Computed values

| formula | symmetry | case | method | result |
|---|---|---|---|---|
| Cu₃PSe₃S | Cm | - | HSE06 | magnetic moment 0.00 μB/atom |
| La3Ga5GeO14 | P321 | - | r2SCAN | magnetic moment 0.00 μB/atom |
| Mg₂CdSe₃ | Cmc2₁ | - | HSEsol | magnetic moment 0.00 μB/atom |
| TiVN₂ | R3̄m | - | r2SCAN | shear modulus 192 GPa; Young's modulus 467 GPa |
| BiInO₄ | P2/c | - | r2SCAN | magnetic moment 0.00 μB/atom |
| InSnTe | R3̄m | (0001) surface plane | r2SCAN | surface energy 0.03 J/m2 |
| Zn₂SiTe₄ | I4̄2m | (101) surface plane | r2SCAN | surface energy 0.26 J/m2 |
| SrGeTeO₆ | P312 | (112̄2) surface plane | PBEsol | surface energy 0.97 J/m2 |
| LiMg6 | R-3 | (14-50) surface | r2SCAN | surface energy 0.67 J/m2 |
| Zr3NbO | Pm-3m | - | r2SCAN | volume 18.1 Å³/atom |
| NaSrTa₂O₆F | Imma | (010) surface plane | r2SCAN | surface energy 1.34 J/m2 |
| Zr₂Ni₂Cu | Immm | (011) surface plane, spin polarization neglected | r2SCAN | surface energy 1.96 J/m2 |